At the r2SCAN meta-GGA level, phi-AgIn₂ (space group I4/mcm) (remark: doubtful: the k-mesh, or the interpolation on it, may be too coarse) shows a unit-cell parameter a of 6.853 Å, a lattice parameter c of 5.736 Å and a mean NN distance of 2.930 Å. When it is measured, a = 6.883, c = 5.615 Å (CuAl2 type).
According to HSE06 hybrid DFT, rhombohedral Si₄GePt₃ (space group R3) has a D(E) averaged from about 0.2 eV below to about 0.2 eV above EF of 0.153 states/eV per atom.
According to RS-DDH, BeZnSe2 (space group P3m1) (-3% uniaxial strain along [0001]) has a calculated minimum direct energy gap of 3.619 eV.
According to DFT (PBEsol), tetragonal MoAl₄ (space group I4/m) has a mean atomic volume of 15.1 A^3/atom.